## NbSmNaKO5 (#129)
r2SCAN results
ΔG_O* − ΔG_OH*: 3.08 eV
ΔG_OH*: 1.23 eV
absolute difference between 1.6 eV and the free energy change of the OH-to-O step: 1.48 eV

## barium titanium oxide (#38), face: (1 0 0)
r2SCAN results
ΔG_O* − ΔG_OH*: 2.37 eV
ΔG_OH*: 0.98 eV